m-hafnium oxide, Pd atom occupying a Hf lattice site (PdHf), net spin moment: 1 μB for charge -1, 0 μB for charge -2, metastable defect configuration for charge -2
functional: r2SCAN
remark: a lower electronic state was found; such barriers missed their lab check, and real ones can be far lower
classical electron trapping barrier from configuration-coordinate potential energy curves, defect charge -1 before capture: 0.19 eV
electron capture barrier from Marcus theory (initial charge state -1): 0.16 eV